## unsupported (101) nanosheet comprising 8 cationic layers of t-ZrO2 (P42/nmc), Miller indices referred to a 3.6 × 3.6 × 5.2 Å cell, 4 H2O adsorbed per 45 Å² surface cell on each side
r²SCAN+rVV10 results
remark: not checked against measurements
average surface M–O_3c bond length: 2.09 Å
average Bader charge on surface O atoms bonded to 3 cations: -1.29 e
average surface M–O_4c bond length: 2.25 Å
average Bader charge on surface O atoms bonded to 4 cations: -1.33 e
mean cation–OH bond distance for 1-fold coordinated OH at the surface: 2.13 Å
mean Bader charge of surface μ_1-OH: -0.71 e

## isolated slab with 8 metal-atom layers built from bulk ferroelectric Pca21 HfO2 in the (101) orientation, polar c axis, 3 O adsorbed as peroxide per 36 Å² cell on each surface
r²SCAN+rVV10 results
remark: not checked against measurements; it may have no barrier to the lower form; only metastable
average bond length d_avg of O coordinated to 3 metal atoms at the surface with negative polarization charge: 2.06 Å
mean atoms-in-molecules (AIM) charge per O atom bonded to 3 cations at the negative (P−) polar face: -1.27 e
mean bond length of peroxide O bound to 1 cation (at the polarization's negative face): 2.01 Å
mean Bader charge of peroxide O bound to 1 cation (at the polarization's negative face): -0.56 e
mean bond length of peroxide O bound to 2 cations (at the polarization's negative face): 2.19 Å
mean Bader charge of peroxide O bound to 2 cations (at the polarization's negative face): -0.65 e

## vacuum-separated Hf0.5Zr0.5O2 (-111) slab containing 8 cation layers and constructed from the monoclinic structure (space group P21/c), Hf and Zr on alternate atomic planes, top and bottom surfaces each with 4 × (2 F in place of one O) per 44 Å² cell
r²SCAN+rVV10 results
remark: not checked against measurements
mean bond length of oxygen with 3 cation neighbours on the face of higher vacuum level E_vac: 2.06 Å
average Bader charge of O bonded to 3 cations at the surface with the higher vacuum level: -1.26 e
mean bond length of oxygen with 4 cation neighbours on the face of higher vacuum level E_vac: 2.20 Å
average Bader charge of O bonded to 4 cations at the surface with the higher vacuum level: -1.33 e